Simulation summary

| formula | symmetry | system | theory | remark | result |
|---|---|---|---|---|---|
| LaF3(0001) | - | reaction La(CH3CN)* + CH3CN(g) → La(CH3CN)2* at a top La atom (originally bonded to 9 F), simulation cell with a 1.33 nm² cross-section parallel to the surface | HSE06-D3(BJ)//r2SCAN+rVV10 | not checked against measurements; a state may be metastable | reaction energy of the ligand's uptake -0.06 eV |
| corundum (alumina) | - | C_Al-Y_Al pair, C1-symmetric defect with net charge +2 | RPBE at r2SCAN's lattice | - | mean distance from C to 3 O neighbours (for the defect's C) 1.302 Å |
| ordered Mg0.5Zn0.5O | #26 | Au_i center, atomically ordered alloy, each species in equilibrium with its pure elemental phase | rev-vdW-DF2 with HSE06 band edges | a lower state may be missing; not checked against measurements | most stable charge with Fermi level in mid gap 1 e |
| cubic indium oxide | - | B_In center, C2 In site, +3 charge, spin-polarized with 1 unpaired electron(s), off-site B, phonon–carrier scattering neglected, defect density 1e20 cm⁻³ | PBEsol (partly with r2SCAN force constants) + T-matrix and Boltzmann transport | the same calculation in r2SCAN missed its lab check on dopants that give free carriers; the defect's scattering is probably a little low; leaves out scattering by the defect's spin or reorientation; rough, as an atom is too loosely held to be harmonic | lattice thermal conductivity at 300 K (free paths limited by boundaries to 20 nm) 2.81 W/(m K); lattice thermal conductivity at 300 K (free paths limited by boundaries to 100 nm) 4.12 W/(m K); lattice thermal conductivity at 300 K (free paths limited by boundaries to 1000 nm) 6.57 W/(m K) |
| the gas-phase dissociative electron attachment e⁻ + ScH(NMe2)2 → ScH(NMe2) + NMe2⁻ | - | - | PBE0-D3(BJ)//ωB97X-D3(BJ) | not checked against measurements | thermochemical threshold energy at 0 K 3.32 eV |
| 4H-SiC | P63mc | F on C's site next to Mg on Si's site, 4H polytype, charge +1, on the Si site with 4 C at 1.88 to 1.89 Å and the C site with 4 Si at 1.88 to 1.90 Å, atom: C with 3 Si at 1.81 to 1.83 Å and 1 Mg at 2.05 Å, 2.1 Å from the defect | PBEsol ΔSCF on r2SCAN geometries | such values missed their lab check | core-level C 1s binding-energy shift (relative to the same site in the perfect crystal) -0.85 eV; core-level C 1s binding-energy shift (relative to the mean over C's sites in the perfect crystal) -0.87 eV |
| homogeneous gas-phase protolytic reaction between SiI2(OCH3)2 and HI producing SiI3OCH3 and CH3OH | - | - | PW6B95-D3(BJ)//ωB97X-D3(BJ) | the same calculation in ωB97M-V missed its lab check on activation energies | activation enthalpy at 298 K (from separated reactants, singlet path) 80.7 kJ/mol |
| one hydrogen atom incorporated on the molybdenum sublattice of Mo3Si at 2.4 Å below the silicon-terminated (110) face | - | vacancy formation included, H at the side of the vacancy | r2SCAN+rVV10 on rescaled rev-vdW-DF2 geometries | the same calculation in rev-vdW-DF2 missed its lab check on pure metals | substitution energy (H taken from gaseous ½ H2, Mo returned to solid Mo) 2.10 eV; segregation energy (from the like site 4.1 Å deep, negative if this site is favored) -0.14 eV |
| beta-silicon nitride | - | Mg_Si-P_Si pair, charge +1, spin 1, about C1 symmetry, nucleus: Mg with 4 N at 1.91 to 1.98 Å, part of the defect, 1.98 Å from the atom with the most spin | HSE06 | the isotropic part lacks core polarization | isotropic ²⁵Mg hyperfine coupling a 3.26 MHz; axial ²⁵Mg hyperfine coupling b (A∥ = a + 2b) 0.11 MHz |
| reaction H2* → 2 H* on N(CH3)2-precovered (4.3 nm⁻²), Al/Ni-terminated NiAl(110) | - | 0.94 nm² of surface per periodic cell | RPBE//rev-vdW-DF2 | not checked against measurements | reaction energy (each species adsorbed separately) -0.56 eV |
| wurtzite aluminum nitride | #186 | Li_Al-S_N pair, charge +2, spin 3/2, about C3v symmetry, nucleus: Al with 3 N at 1.85 to 1.86 Å and 1 S at 2.27 Å, 3.21 Å from the atom with the most spin, mean of 3 alike | DD-PBE0 on HSE06 geometries | the ground state is unsure; the isotropic part lacks core polarization | isotropic ²⁷Al hyperfine coupling a 0.72 MHz; axial ²⁷Al hyperfine coupling b (A∥ = a + 2b) 0.57 MHz |
| TiN(001)/a-Al2O3/TiN(001) stack with 5.2 extra O atoms per nm² | - | O atom (bonded to 4 Al at 1.84 to 2.18 Å; 2.9 Å from the defect's centre; 5.0 Å into the amorphous Al2O3 from the electrode's outer plane) at an O vacancy (2.1 Å into the amorphous Al2O3 from the electrode's outer plane) in a stack | r2SCAN ΔSCF | atoms' shifts narrowly missed their lab check; one small model of the interface; the stack has a lower, rebuilt form; the oxide's binding energies are probably too high | core-level O 1s binding energy (from the Fermi level, calibrated to one measured line) 532.57 eV |
| wurtzite zinc oxide | #186 | V_Zn-H_i pair, total spin moment of 1 μB in the 0 charge state and 0 μB in the -1 charge state | HISS + one-dimensional multiphonon theory with HSE06 coupling | from an extrapolated curve; near or past the s-wave limit, so it only shows fast capture; such values missed their lab check badly, and real capture can be far faster | direct multiphonon capture cross-section at 300 K (hole capture at charge -1) 7.2e-13 cm² |
| a 6-atom Pd cluster on Ti(0001) | - | lowest flat-lying form | PBEsol | the program warned about an electronic state; the slab's magnetism may be an artefact | shortest Pd-Pd distance within the cluster 2.75 Å; shortest distance to a surface Ti atom 2.46 Å; net Hirshfeld spin moment on the cluster 0.0 μB; adhesion energy against the free cluster frozen in this shape (positive if bound) 25.85 eV |
| alpha-AlF3 (01-12), 6-fold coordinated site | - | reaction Al* + 3 F* + 2 iPrOH(g) → Al vacancy + AlF(OiPr)2(g) + 2 HF(g) at a top Al atom (originally bonded to 6 F), simulation cell with a 1.92 nm² cross-section parallel to the surface | rev-vdW-DF2//r2SCAN+rVV10 | r2SCAN+rVV10 missed its lab check on which materials etch | overall reaction energy per atom removed 5.74 eV |
| adsorbed O3 on clean RuO2(110) | - | adsorbed as the whole molecule, 0.85 per square nanometre | r2SCAN+rVV10 | the slab's magnetism is unchecked; the slab's magnetism is probably much exaggerated; at best metastable, as a reacted form is lower in r2SCAN+rVV10 | shortest bond from adsorbate O to surface Ru 1.94 Å; largest change in O-O bond length on adsorption 0.140 Å |
| a shorted capacitor of wurtzite Ga0.67Sc0.33N (0001) between Ru-ended RuAl(001) electrodes | - | 8 cation planes thick, ordered alloy with zigzag chains of the rarer cation, CsCl-type RuAl strained to fit the film, single domain, at the interface that the polarization points away from | r2SCAN+rVV10 | not checked against measurements; an interface reacted | distance from the film's outermost cations to the electrode's first plane 2.44 Å; buckling of the electrode's first plane 0.21 Å; Bader charge of the nearer half of the electrode 2.31 e/nm²; mean Bader charge of the film's outermost N -1.51 e; greatest height of the film's N beyond its outermost cations 0.78 Å |
| low quartz (silica) | - | P_Si-H_i pair, total magnetic moment 1 μB for q = -1 and 0 μB for q = -2, metastable configuration at q = -2 | HISS | one charge is never the lowest (negative U); the pair isn't bound at some charges | mass-weighted displacement ΔQ between the charge states (-1/-2) 6.54 amu^½ Å; largest displacement of an atom between the charge states (-1/-2) 0.85 Å |
| Ir(111) with a (2×2) O adlayer at quarter-monolayer coverage in fcc hollows | - | band of the bend of CH bonded to two C, Ir and Pt (mixed with the C-C stretch of CH bonded to two C and Pt; C-C stretch of CH2 bonded to C and Ir; the highest in wavenumber of 4 such; one mode per cell) at the reacting site after the step Pt(MeCp)Me3 → C9H15Pt* + H* (Pt(MeCp)Me3 dissociates at a C-H bond of the ring's methyl), cell covering 1.0 square nanometres | r2SCAN+rVV10 | the product may have lower forms | share of the named motion in the band 35 % |
| neutral complex [Cu(C6H5O)(H2O)] in water | - | linear, singlet, ligand bound by 1 phenolic O; ligand, in any protonation state: phenolate | B3LYP-D4/C-PCM with no outer waters | - | O-H bond length of the most positive H 0.973 Å; zero-point energy 310.4 kJ/mol; coordination number of Cu 2 |
| entrance complex for the InCl2 + GeH3Cl abstraction channel of the gas-phase InCl3 + GeH3 reaction | - | spin multiplicity 2 | ωB97X-D3(BJ) | - | In-Cl distance (bond that the reaction breaks) 2.31 Å; In-Cl Mayer bond order (bond that the reaction breaks) 0.99; Ge-Cl distance (bond that the reaction forms) 3.84 Å; Ge-Cl Mayer bond order (bond that the reaction forms) 0.03 |
| 4-layer InSe stack in AbbA BccB CaaC BccB stacking order | - | atomic planes listed from the bottom, A/B/C for anions and a/b/c for cations | rev-vdW-DF2 | not checked against measurements; sensitive to the choice of valence shells | interlayer binding energy (per interface) 15.87 meV/Å² |
| low-density amorphous InGaZnO4 (5.53 g/cm³) | - | H on metal at interstitial H (charge -1) | HSE06 on r2SCAN geometries | such values missed their lab check, which had only other elements; a learned potential made the glass; some sites include a lasting rearrangement of the glass; most sites probably have a lower form | size of the quadrupole coupling C_Q of ²H (mean over 32 sites) 0.059 MHz; size of the quadrupole coupling C_Q of ²H (lowest of 32 sites) 0.029 MHz; size of the quadrupole coupling C_Q of ²H (highest of 32 sites) 0.087 MHz; scatter (1σ) of the size of the quadrupole coupling C_Q of ²H (over 32 sites) 0.017 MHz; size of the quadrupole coupling C_Q of ²H (mean over the 4 sites where it's bonded to 1 Ga) 0.082 MHz |
| indium zinc oxide (amorphous, 1 In per 1 Zn) | - | O atom (bonded to 2 In and 2 Zn; 3.21 Å from the defect) at interstitial H (charge +1; as a hydroxyl; nearest metals Zn at 2.5 Å, Zn at 2.5 Å, In at 2.6 Å, Zn at 2.9 Å and Zn at 2.9 Å) | r²SCAN | such values missed their lab check; a learned potential made the glass | quadrupole coupling C_Q of ¹⁷O 2.55 MHz; field-gradient asymmetry η 0.33 |
| Y/Mo co-substituted Pca2₁ HfO2 (Y on 12.5% of cation sites, Mo on 6.25% of cation sites) | - | mechanically free, single Hf26Y4Mo2O64 SQS, monodomain, long axis as 1, polarization as 3, sign of P taken from the fluorite reference | r²SCAN | not checked against measurements | elastic constant C44 84 GPa; elastic constant C55 68 GPa; elastic constant C66 109 GPa |
| slab model of the monoclinic HfO2 (001) surface (P21/c, free-standing, 6 cation layers) | - | 2×1 cell, bare, 1 Mg_Hf + 1 V_O per 53 Å² cell, dopants in the second cation layer | r2SCAN on r2SCAN+rVV10 geometries | the same calculation in r2SCAN+rVV10 missed its lab check | segregation energy from the film's middle (negative if favorable) -0.943 eV per Mg |
| additional Sb atom in organosilicate glass (SiCOH) containing one CH3 group for every three Si | - | E_F halfway between the valence and conduction band edges | r²SCAN | not checked against measurements; the glass is a bond-switching model | most stable charge state 0.00 e |
| bond-breaking step CH3OH* → CH3* + OH* on Ru(0001) with a pre-adsorbed (Cp) layer of 1.3 nm⁻² | - | 1.59 nm² of surface per periodic cell | optB88-vdW//rev-vdW-DF2 | the same calculation in rev-vdW-DF2 missed its lab check on clean surfaces' barriers; a structure isn't fully relaxed; a lower path, on which other bonds change too, may exist; the clean surface's cell may differ in width | energy of the transition state less that on the clean surface, both relative to the gas -0.13 eV |
| single W_Si defect in the first atomic layer of Ti5Si3(0001) (Si/Ti termination) | - | - | r2SCAN+rVV10 on rescaled rev-vdW-DF2 geometries | the same calculation in rev-vdW-DF2 missed its lab check on pure metals; the slab may have a lower magnetic state; reference state: run without spin, though it may be magnetic | segregation energy (from the like site 5.1 Å deep, negative if this site is favored) -0.04 eV |
| diamond cubic silicon | #227 | Ag_Si-H_i pair, charge 0, spin 1, about C3v symmetry, nucleus: Si with 3 Si at 2.32 to 2.33 Å and 1 Ag at 2.44 Å, with the most spin, mean of 3 alike | HSE06 | not fully relaxed; the isotropic part lacks core polarization | principal ²⁹Si hyperfine value (smallest in size) -25.0 MHz; principal ²⁹Si hyperfine value (middle in size) -25.4 MHz; principal ²⁹Si hyperfine value (largest in size) -82.1 MHz |
| near-interfacial O_i defect in an a-HfO2/a-In2O3 stack | - | 1.7 Å into the amorphous HfO2 from interface 2, bonded to 2 In + 1 O at charge +2, bonded to 2 Hf + 1 In at charge -2 | HSE06 | one site in one model; its depth differs with its charge | net spin moment (charge state +1) 1 μB; length of the O atom's shortest bond, to O (charge state +1) 1.297 Å; intrinsic atomic orbital (IAO) charge of the O atom (charge state +1) -0.21 e; largest Hirshfeld spin of one atom, on O (charge state +1) 0.52 μB |
| bare θ-TaN(0001), ending in Ta | - | reacted SiMe3Cl (split into C2H6Si (on Ta), CH3 (on Ta) and Cl (on Ta)), adsorbate coverage of 1.12 per nm² | r2SCAN on r2SCAN+rVV10 geometries | the surface is metastable, as it has a lower form; other products may be lower | work function with the adsorbate 3.90 eV |